First-principles data

BHOCH(CH₂N(CH₃)₂)(CH₃) on Cu(111) by rev-vdW-DF2 → longest C-N bond length in the adsorbate 1.48 Å
Al(Me-amd)(C2H5) adsorbed on Al-terminated θ-CuAl2(001), Me-amd: N,N'-dimethylacetamidinate by rev-vdW-DF2 → longest C-N bond length in the adsorbate 1.54 Å